1. the reaction SiH2* → SiH* + H* on Ru(10-11): RPBE//rev-vdW-DF2 (remark: not checked against measurements) reaction energy for separately adsorbed reactants and products -0.82 eV
2. the reaction Mo(PhEt)2* → Mo(PhEt)* + PhEt* on Mo(321), PhEt: ethylbenzene: r²SCAN+rVV10//rev-vdW-DF2 (remark: this method puts whole depositions too far uphill) reaction energy for separately adsorbed reactants and products -0.58 eV